{"formula": "diamond-cubic Ge", "sg": "Fd-3m", "xc": "PBE", "DOS within ~0.2 eV of E_F [states/eV per atom]": 0.011}
{"formula": "Ru2PAs", "sg": "Pmc21", "case": "(010) surface, 13.0 Å film", "xc": "PBE", "DOS within ~0.2 eV of E_F [states/eV per atom]": 0.530}
{"formula": "palladium nickel silicide (PdNiSi2)", "case": "film, in (010) orientation,, ca. 11 Å thick, in the ordered crystal's own setting", "xc": "RPBE", "DOS within ~0.2 eV of E_F [states/eV per atom]": 0.396}
{"formula": "bcc In", "case": "(111) facet, 4.3 Å thick", "xc": "PBEsol", "remark": "doubtful", "DOS within ~0.2 eV of E_F [states/eV per atom]": 0.392}
{"formula": "TiVS2", "case": "(010) film, about 12 Å thick (on the ordered crystal's own axes)", "xc": "PBEsol", "DOS within ~0.2 eV of E_F [states/eV per atom]": 0.662}
{"formula": "manganese zinc oxide (MnZnO2)", "sg": "P-6m2", "xc": "WC", "remark": "not the ground state", "DOS within ~0.2 eV of E_F [states/eV per atom]": 0.147, "spin polarization near the Fermi level [%]": 80.02, "largest atomic spin magnetic moment [Bohr magnetons]": 4.490}
{"formula": "ruthenium nickel germanide (RuNiGe2)", "sg": "P21", "xc": "PBEsol", "remark": "doubtful", "DOS within ~0.2 eV of E_F [states/eV per atom]": 0.209}
{"formula": "hafnium nickel silicide (HfNi2Si2)", "sg": "I4/mmm", "xc": "r²SCAN", "DOS within ~0.2 eV of E_F [states/eV per atom]": 0.486}